{"compound": "Mg2CdZnSe2S2", "space_group": "Cm", "method": "r2SCAN", "computed bandgap energy [eV]": 2.3}